First-principles data

Calculations on V4Mo2MnFe (Pmm2) with PET-OMat-S (machine-learned potential) yield an atomic volume of 13 Å³/atom. Calculations on InAg2AsSe4 (Aem2, #39) with HSE yield a reciprocal of the direction-averaged inverse hole effective mass of 1.273 mₑ. Calculations on Mn substituting for Zn in ZnO (F-43m) (1 in 27) with r2SCAN+rVV10 yield a net spin magnetic moment per cell of 5 μ_B and a maximum atom-resolved spin moment of 4.136 μ_B. With GGA-PBEsol, we obtain for a (110) slab of AuV8 (I4/mmm, #139) (12.5 Å thick) an E_vac − EF of 4.8 eV. Calculations on a (100) slab of Sn6AuPdSb2 (approximately 12 Å thick, indexed in the unit cell of the ordered structure) with LDA yield an E_vac − EF of 4.4 eV. With HSE03, we obtain for Ca4O3F2 (C2/m, #12) a calculated VBM–CBM gap of 5.4 eV. Calculations on a (11-20) slab of Ag2CaSrAs2 (P-3m1, #164) (11.1 Å thick) with r2SCAN+rVV10 yield an electron affinity of 3.6 eV. With HSE, we obtain for a (11-20) slab of Co2RuLa (R3m, #160) (4.1 Å thick) an E_vac − EF of 3.6 eV. With r²SCAN, we obtain for Sn4NbTa3Zr2Hf2 (C2, #5) (remark: doubtful: the cell and its end members may not have kept one structure) a HfZrNb2Sn2–HfZrTa2Sn2 mixing energy (I4mm endmembers as reference) of 0.117 meV per atom. With GGA-PBEsol, we obtain for a (11-20) slab of RbSbTe2 (R3m, #160) (8.9 Å thick) a calculated VBM–CBM gap of 1.2 eV. With optB88-vdW, we obtain for a (10-10) slab of MgBa2F6 (P-3m1, #164) (9.9 Å thick) an ionization energy of 6.0 eV. With r²SCAN, we obtain for NiRuSi (Pnma, #62) an average DOS within approximately ±0.4 eV of the Fermi level of 0.773 states/eV per atom, a Voigt–Reuss–Hill shear modulus of 103.4 GPa, a VRH Young's modulus of 273.6 GPa, an isotropic Poisson ratio (VRH) of 0.324, a longitudinal acoustic velocity (polycrystalline average) of 6.715 km/s and a transverse acoustic velocity vT in polycrystalline form of 3.430 km/s. Calculations on a Zr-for-Nb substitution (ZrNb) (site 1 of 2) in AlZnNb4C2 (P-6m2, #187) (substitution level 1/16) with HSE12s yield an average DOS within approximately ±0.4 eV of the Fermi level of 0.352 states/eV per atom. With HSE06+D3, we obtain for an atomically thin sheet of BiSb3S2Te4 (Pm, #6) (1L) an average nearest-neighbour interatomic distance of 2.777 Å, a separation of the outermost nuclei along the surface normal of 7.419 Å, an a of 4.146 Å and a length of lattice vector b of 7.356 Å. Calculations on a Nb-for-Sc substitution (NbSc) in Ga2Sc2La (I4/mmm, #139) (substitution level 1/10) with HSE yield an average DOS within approximately ±0.4 eV of the Fermi level of 0.624 states/eV per atom. Calculations on RhIr2Cr (I-4m2, #119) with r2SCAN+rVV10 yield a total magnetic moment per atom of 0.4 μB per atom.